A tungsten–fluorine defect pair (W$_\text{In}$–F$_\text{i}$) in monoclinic ZnGaInO$_4$ (P2/m, no. 10) (ordered cation arrangement, most stable geometry at each charge q) was studied in r²SCAN (remark: the supercell may bias an open shell's anisotropy; not checked against measurements), where its slope of defect formation energy vs. (001) biaxial tensile strain, charge state +1, Fermi level at VBM equals 12 meV/% and its strain coefficient of the formation energy for uniaxial stress along [100], tension positive, charge state q = +1, E$_F$ = VBM equals -8 meV/%.
Within HSE06, substitutional osmium on the indium site (Os$_\text{In}$) in c-In$_2$O$_3$ (global-minimum configuration found for each charge state) (remark: the supercell may bias an open shell's anisotropy; not checked against measurements) is found to have a slope of defect formation energy vs. (001) biaxial tensile strain, charge state +2, Fermi level at VBM of 36 meV/%, a dE_f/dε for uniaxial stress ∥ [110] (ε > 0 in tension, q = +2, E$_F$ = E$_{VBM}$, min. over orientations) of -5 meV/% and a formation energy change per unit tensile strain under [110] uniaxial stress, highest value over orientations, q = +2, E$_F$ at the valence band maximum of 29 meV/%.
Within r²SCAN, substitutional tungsten on the hafnium site (W$_\text{Hf}$) in orthorhombic HfO$_2$ (Pca2$_1$, no. 29) (global-minimum configuration found for each charge state) (remark: the supercell may bias an open shell's anisotropy; not checked against measurements) is found to have a slope of the defect formation energy versus biaxial strain in the (001) plane (tensile positive) for charge state 0 of 45 meV/% and a strain derivative of the defect formation energy under uniaxial tension along [100], charge state 0 of 20 meV/%.
Within HSE06, substitutional iron on the zirconium site (Fe$_\text{Zr}$) in monoclinic ZrO$_2$ (global-minimum configuration found for each charge state) (remark: the spin is unsure; the supercell may bias an open shell's anisotropy; not checked against measurements) is found to have a slope of the defect formation energy versus biaxial strain in the (001) plane (tensile positive) for charge state 0 of 112 meV/% and a strain derivative of the defect formation energy under uniaxial tension along [100], charge state 0 of 20 meV/%.
Within r²SCAN, N on O's site next to N on O's site in rutile SnO2 (P42/mnm) (in its lowest form at each charge) (remark: the supercell may bias an open shell's anisotropy; not checked against measurements) is found to have a slope of defect formation energy vs. (001) biaxial tensile strain, charge state +2, Fermi level at VBM of -4 meV/%, a dE_f/dε for uniaxial stress ∥ [100] (ε > 0 in tension, q = +2, E$_F$ = E$_{VBM}$, min. over orientations) of -43 meV/% and a formation energy change per unit tensile strain under [100] uniaxial stress, highest value over orientations, q = +2, E$_F$ at the valence band maximum of 41 meV/%.
Within r²SCAN, a silicon–vacancy defect pair (Si$_\text{Y}$–Va$_\text{O}$) in cubic Y$_2$O$_3$ (global-minimum configuration found for each charge state) (remark: the supercell may bias an open shell's anisotropy; not checked against measurements) is found to have a lower bound over defect orientations of the formation energy change per unit tensile biaxial strain in the (001) plane, charge +2, Fermi level at VBM of 97 meV/%, a max. slope of formation energy vs. (001) biaxial tensile strain across orientational variants of the defect, q = +2, E$_F$ = VBM of 138 meV/%, a dE_f/dε for uniaxial stress ∥ [110] (ε > 0 in tension, q = +2, E$_F$ = E$_{VBM}$, min. over orientations) of 18 meV/% and a formation energy change per unit tensile strain under [110] uniaxial stress, highest value over orientations, q = +2, E$_F$ at the valence band maximum of 79 meV/%.
Ta on Al's site in alpha-Al2O3 (R-3c) (in its lowest form at each charge) was studied in DD-r2SCAN (remark: the supercell may bias an open shell's anisotropy; not checked against measurements), where its slope of defect formation energy vs. (001) biaxial tensile strain, charge state +1, Fermi level at VBM equals -192 meV/%, its dE_f/dε for uniaxial stress ∥ [100] (ε > 0 in tension, q = +1, E$_F$ = E$_{VBM}$, min. over orientations) equals -83 meV/% and its formation energy change per unit tensile strain under [100] uniaxial stress, highest value over orientations, q = +1, E$_F$ at the valence band maximum equals -47 meV/%.
Within r²SCAN, Ir on Si's site in β-Si3N4 (P63/m) (in its lowest form at each charge) (remark: the spin is unsure; the supercell may bias an open shell's anisotropy; not checked against measurements) is found to have a slope of defect formation energy vs. (001) biaxial tensile strain, charge state -1, Fermi level at VBM of -177 meV/%, a dE_f/dε for uniaxial stress ∥ [100] (ε > 0 in tension, q = -1, E$_F$ = E$_{VBM}$, min. over orientations) of -192 meV/% and a formation energy change per unit tensile strain under [100] uniaxial stress, highest value over orientations, q = -1, E$_F$ at the valence band maximum of 27 meV/%.